First-principles data

germanium-I, substitutional In dopant adjacent to interstitial F, at the experimental lattice parameters, q = 0, point group C1, nearly Cs by DFT-PBEsol (remark: the cell may be too small) -> F-Ge bond distance at the defect in the 64-site cell with one k-point 1.875 Å